Simulation summary

We ran GFN1-xTB (tight binding) on Ga replacing Ge (next to 4 Ge) in ordered Ge0.3Si0.7 (No. 119) (1-in-9 replacement) and found that its theoretical max. energy gap near EF is 0.299 eV and its theoretical HOMO-LUMO energy gap ΔEHL is 0.000 eV. Measurements on Ge0.3Si0.7 (alloy, amorphous) find an optical gap of 1.5 eV (film, hydrogenated (a-Si1-xGex:H)).

We ran r2SCAN+rVV10 on the (11-20) surface of BaNiGe2 (R-3m) (8.1 Å film) and found that its DOS within ~0.2 eV of EF is 0.628 states/eV per atom.

When In replacing Hg in MgHg2S3 (No. 44) (1-in-10 replacement) is calculated with r²SCAN, the theoretical max. energy gap near EF is 0.984 eV and the theoretical HOMO-LUMO energy gap ΔEHL is 0.000 eV.

We ran r²SCAN on a neutral O interstitial defect in Pb3CdSn2Te6 (No. 6) (24-atom supercell, elemental reference states) and found that its defect formation energy is -0.27 eV.

We ran GGA-PBEsol on Te replacing Se in TiSn3S6Se2 (No. 5) (1-in-4 replacement) and found that its theoretical HOMO-LUMO energy gap ΔEHL is 0.000 eV.

When Ag2PdSn (P-6m2) is calculated with PET-OMAD-S (machine-learned potential), the Voigt–Reuss–Hill shear modulus is 17.45 GPa, the isotropic Young's modulus in the Voigt–Reuss–Hill (VRH) scheme is 49.43 GPa, the elastic constant C11 is 127.8 GPa, the elastic constant C12 is 93.72 GPa, the elastic constant C13 is 75.20 GPa and the elastic constant C33 is 144.8 GPa.

When ordered Cd0.4Zn0.6Se(11-20) surface (No. 160) (thickness t = 4.1 Å) is calculated with GGA-PBEsol, the VBM depth below vacuum is 5.79 eV.

When Ni replacing Rh in RuRhAl2 (No. 225) (1-in-8 replacement) is calculated with GGA-PBEsol (remark: doubtful), the substitutional energy is 0.67 eV.

When Te replacing S (site 2 of 3) in ordered Sn0.5Ge0.5S0.375Se0.625 (No. 6) (1-in-6 replacement) is calculated with r2SCAN+rVV10, the substitutional energy is 0.64 eV.

We ran LDA on CoAlF6(10-10) surface (No. 148) (thickness t = 4.3 Å) and found that its DOS within ~0.2 eV of EF is 0.456 states/eV per atom, its spin polarisation of the electronic states near the Fermi level is -82.34 % and its highest spin moment of any atom is 2.969 μB.

When a neutral Eu vacancy in EuBi2O4Cl (P4/mmm) (32-atom cell, from the pure elements) is calculated with HSE (remark: doubtful: it includes the strain energy of another functional's geometry), the defect formation energy is 14.84 eV.

When Ba6Ni5O15 (R32) is calculated with PBEsol+U, the highest spin moment of any atom is 1.770 μB.

We ran r²SCAN on CdSn3Te4 (No. 123) and found that its unit-cell parameter a is 4.454 Å, its unit-cell parameter c is 12.57 Å, its D_calc is 6.518 g/cm³, its average nearest-neighbour interatomic distance is 3.104 Å and its mean interatomic distance between cadmium and its 6 nearest neighbouring atoms is 3.128 Å.

We ran r²SCAN on AcLaS4 (No. 8) and found that its theoretical lowest direct band-gap energy E_dir is 2.879 eV.

When Zr replacing Hf in HfTi5N5 (No. 12) (1-in-4 replacement) is calculated with r2SCAN+SOC (remark: doubtful: it includes the strain energy of another functional's geometry), the substitutional energy is 0.17 eV.

When Mg2TaN3(100) surface (No. 36) (thickness t = 10.1 Å) is calculated with HSE, the VBM depth below vacuum is 5.39 eV.

We ran r²SCAN on MgZrRuRh(110) surface (No. 216) (thickness t = 6.7 Å) and found that its average nearest-neighbour interatomic distance is 2.671 Å, its slab thickness d between the centres of the outermost atoms is 4.880 Å and its minimum distance between any two atoms is 2.645 Å.

When LiTl2TiCl6(10-10) surface (No. 148) (thickness t = 8.0 Å) is calculated with r²SCAN (remark: doubtful: the smearing may have much effect on the result), the highest spin moment of any atom is 0.908 μB.

When KSrBr3 (No. 63) is calculated with GGA-PBEsol, the average electron effective mass is 0.34 mₑ.

We ran r²SCAN on a neutral Bi-on-In antisite defect (4-fold site) in Au2In2SnBi (No. 160) (24-atom supercell, elemental reference states) and found that its defect formation energy is 0.85 eV.

When In replacing vanadium (6-fold site) in V3B2 (No. 127) (1-in-18 replacement) is calculated with HSE, the DOS within ~0.4 eV of EF is 0.283 states/eV per atom.

We ran r²SCAN on Pb substituting for Bi in Cs3Bi2Cl9 (P321) (1 in 4) and found that its total magnetic moment per cell is 1 μB and its highest spin moment of any atom is 0.202 μB.

When Mn replacing Nb (5-fold site) in γ-Nb4N3 (1-in-20 replacement) is calculated with GGA-PBEsol, the DOS within ~0.4 eV of EF is 0.429 states/eV per atom, the spin polarisation of the electronic states near the Fermi level is 3.32 %, the total magnetic moment per cell is 3.068 μB and the highest spin moment of any atom is 3.073 μB.

We ran MACE-MPA-0 (machine-learned potential) on a neutral O monovacancy (site 5 of 8) in Sc2GeO5 (No. 15) (48-atom supercell, elemental reference states) and found that its defect formation energy is 4.48 eV.

When ordered Sr2AsCl0.5Br0.5 (No. 10) is calculated with GGA-PBEsol, the volume per atom is 31.2 A^3/atom.

We ran HSE on Cu5Al4(110) surface (No. 139) (thickness t = 22.2 Å) and found that its WF is 4.49 eV.

We ran GGA-PBEsol on AlVO4 (aluminium orthovanadate) (No. 216) and found that its unit-cell parameter a is 7.964 Å.

When a two-dimensional structure of 2H-stannic sulfide (No. 164) (1 monolayer) is calculated with PBEsol+D3, the energy of cleavage is 0.42 J m-2.

We ran r²SCAN on the (11-20) surface of TaSi2C3 (P3m1) (4.2 Å film) and found that its theoretical band gap is 0.00 eV.

When La2ScGe2(100) surface (No. 127) (thickness t = 14.9 Å) is calculated with HISS+SOC, the DOS within ~0.2 eV of EF is 0.504 states/eV per atom.

When the (10-10) surface of ScMoO2 (R-3m) (3.5 Å film) is calculated with HISS, the DOS within ~0.2 eV of EF is 0.262 states/eV per atom.

When a sheet of Al2Te5 (C2/m) (1 layer) is calculated with HSE06+D3, the theoretical band gap is 1.92 eV.